First-principles data

Calculations on hafnium titanium nitride (HfTi2N3) (Immm) with r2SCAN yield a DOS at EF of 0.40 per eV per atom.